Calculated properties

formula  symmetry  system  functional  result
MgTi4O8  R-3m  +1.5% biaxial strain in the (0001) plane  rSCAN  density of states within about 0.4 eV of the Fermi level 0.323 states/eV per atom; energy relative to the unstrained cell 4.994 meV/atom; mean in-plane stress, positive in tension 5.027 GPa
monoclinic YScTa2O8  No. 3  (001)-plane biaxial strain: +1.6%  AM05  hole mass (harmonic mean over directions) 2.314 m_e; energy relative to the unstrained cell 4.584 meV/atom; mean in-plane stress, positive in tension 3.763 GPa